{"compound": "C5H3I2N", "space_group": "Fmm2", "system": "+1.5% uniaxial strain along [100]", "method": "DD-RSH-CAM", "calculated direct band gap [eV]": 5.944}
{"compound": "monoclinic SnAu2SbBi2", "space_group": "Cm", "method": "PET-OMAD-S (machine-learned potential)", "remark": "doubtful", "bulk modulus [GPa]": 64}
{"compound": "hexagonal SrIr2In9", "space_group": "P6/mmm", "method": "MACE-MPA-0 (machine-learned potential)", "shear modulus (VRH average) [GPa]": 16.86, "Hill-averaged Young's modulus [GPa]": 45.85, "C11 [GPa]": 86.96, "C12 [GPa]": 64.42, "C13 [GPa]": 38.24, "C33 [GPa]": 59.60}
{"compound": "triclinic C24H15NF6O8S8", "space_group": "P-1", "method": "rVV10", "bulk modulus [GPa]": 29}
{"compound": "tetragonal FeNiLi2", "space_group": "P4mm", "method": "optPBE-vdW", "E_f [eV/atom]": 0.10}
{"compound": "monoclinic Y2LaScS6", "space_group": "C2/m", "method": "DFT (r2SCAN)", "calculated direct band gap [eV]": 1.523}
{"compound": "hexagonal W3ReS8", "space_group": "P-6m2", "system": "+1.5% (0001) biaxial strain", "method": "r2SCAN+D3(BJ)", "out-of-plane strain normal to (0001) [%]": -0.611}
{"compound": "rhombohedral AgIn", "space_group": "R-3m", "method": "DFT (r2SCAN)", "calculated band gap [eV]": 0.00}